Simulation summary

According to r²SCAN, a-Al2O3 with a crystalline WAlC2 overlayer, with 4.5 O/nm² at the interface (remark: a learned potential made the glass) has a work function of the metal surface exposed by separating the interface of 4.957 eV.

At the dielectric-dependent PBE0 level, a-Zr0.9La0.1O1.67N0.19 on GaN (remark: a learned potential made the glass) shows a calculated insulator band gap of 4.904 eV.